Calculations on an O atom (bonded to 1 In, 1 Ga and 1 Zn; to 1 In, 1 Ga and 2 Zn without the defect; 2.50 Å from the defect) at an O vacancy (charge +2; the missing O was bonded to 1 Ga and 2 Zn; nearest metals Zn at 2.3 Å, Zn at 2.4 Å, Ga at 2.5 Å, Zn at 2.9 Å and Ga at 3.0 Å) in amorphous In-Ga-Zn oxide (In:Ga:Zn = 1:3:6) with HSE06 on r²SCAN geometries (remark: such values missed their lab check; a learned potential made the glass) yield a nuclear quadrupole coupling constant C_Q of ¹⁷O of 4.49 MHz.

Calculations on brittle cleavage along a (111) sheet of S solutes occupying Ir lattice sites in Ir [Fm-3m] (3.91 S atoms/nm² (1 per 4 primitive surface cells), charge-neutral supercell, cleaved between atomic layers 2.22 Å apart) with r²SCAN+rVV10 on r²SCAN geometries (remark: not checked against measurements) yield a W_sep(with S) − W_sep(pure) per S atom for rigid cleavage of -1.73 eV, a maximum traction under rigid separation (estimated at the r2SCAN peak-traction opening) of 35.3 GPa and a relative change in peak traction compared with the pure crystal, estimated at the r2SCAN peak opening of -21.7 %.